r2SCAN meta-GGA run on Lu₆In₂S₁₁O (P1) finished: mean atomic volume = 22.9 Å³/atom
LDA+U run on HfVO₄ (Pmc2₁) finished: max. atomic spin moment ms = 1.034 μB
r2SCAN meta-GGA run on MgCd₂O₃ (Cmc2₁), Ag_Cd, 1 in every 12 substituted (remark: doubtful: it includes the strain energy of another functional's geometry) finished: energy of substitution = 3.07 eV
HSEsol run on Au₆AgIn₂Sb (Cm), neutral V_Au (next to 1 Ag, 5 Au, 3 In and 1 Sb), supercell of 30 atoms finished: density of states N(E) averaged over approximately EF ± 0.4 eV = 0.275 states/eV per atom
DFT (PBEsol) run on HfZr₂TiN₄ (P3m1) finished: minimum optical phonon frequency ω_min at the Γ point (imaginary modes negative) = 103.0 cm^-1
SCAN run on Ta₂NbW₁₃ (Amm2) (remark: doubtful: it includes the strain energy of another functional's geometry) finished: formation energy = -0.04 eV atom⁻¹
r2SCAN meta-GGA run on Mg9LaGa3 (P-1), Pb substituting for Mg (12-fold site), 1 in 18 finished: density of states N(E) averaged over approximately EF ± 0.4 eV = 0.386 states/eV per atom
AM05 run on Mg2LaInSi (I4mm), (100) surface, 8.8 Å film finished: work function Φ = 3.01 eV
r2SCAN+D3(BJ) run on Mg4CdZn3O8 (P3m1), neutral Cu interstitial, 48-atom cell finished: computed widest DOS gap near the Fermi level EF = 1.490 eV, computed HOMO-LUMO energy gap ΔEHL = 0.000 eV
r2SCAN meta-GGA run on Mg₂Cd₂STe₃(010) slab (Cm), 6.7-Å-thick slab finished: VBM depth below vacuum = 5.77 eV
r2SCAN meta-GGA run on Nb₆WC₂N₅ (P1), neutral V_N (site 5 of 5), 28-atom supercell, referenced to the pure elements finished: E_f = 4.27 eV
rev-vdW-DF2 run on Sr₂PtCu₃As₄ (P4̄m2), Pb_As (site 2 of 3), 12.5% Pb-doped finished: density of states N(E) averaged over approximately EF ± 0.4 eV = 0.343 states/eV per atom
HSE06 hybrid DFT run on Nb₂Co₂GaSb (I4̄2d) finished: computed widest DOS gap near the Fermi level EF = 1.270 eV, computed HOMO-LUMO energy gap ΔEHL = 1.270 eV
r2SCAN meta-GGA run on Pu₂Pt (Pnma) finished: density of states N(E) averaged over approximately EF ± 0.4 eV = 2.061 states/eV per atom, spin polarisation of the electronic states near the Fermi level = 70.92 %, max. atomic spin moment ms = 5.515 μB
DFT (PBEsol) run on Ca5PdAu4 (P4/mmm) finished: minimum optical phonon frequency ω_min at the Γ point (imaginary modes negative) = 32.74 cm^-1
r2SCAN+rVV10 run on MgCdZn₂Te₄(112̄0) slab (P3m1), 6.6-Å-thick slab finished: surface energy γ = 0.38 J m-2
DFT-LDA run on rhombohedral Bi, Y_Bi, 1 in every 32 substituted (remark: doubtful: it includes the strain energy of another functional's geometry) finished: energy of substitution = -1.15 eV
DFT (PBEsol) run on w-AlN, Pd_Al, 1 in every 36 substituted finished: energy of substitution = 7.13 eV
r2SCAN+rVV10 run on C15 NbCr2 (Fd-3m), As substituting for Cr, 1 in 16 (remark: doubtful: it includes the strain energy of another functional's geometry) finished: energy of substitution = -1.74 eV
r2SCAN+rVV10 run on Zr2Co2Cu (P4/mbm), (100) surface, 13.2 Å film finished: surface energy γ = 2.35 J m-2
r2SCAN meta-GGA run on rock-salt AgF(001) slab, 12.2-Å-thick slab (remark: doubtful: it includes the strain energy of another functional's geometry) finished: surface energy γ = 0.33 J m-2
DFT (PBEsol) run on KRbU₂O₆ (Fm3̄m) finished: formation energy = -2.87 eV atom⁻¹
DFT (PBEsol) run on YAl₃O₆, (100) surface slab, thickness t ≈ 10 Å (ordered-cell indices) finished: conduction band minimum below the vacuum level = 2.50 eV
r2SCAN meta-GGA run on CuMoO₄-III(001) slab, 5.8-Å-thick slab (remark: not the ground state; doubtful: two programs disagree under PBEsol) finished: max. atomic spin moment ms = 0.676 μB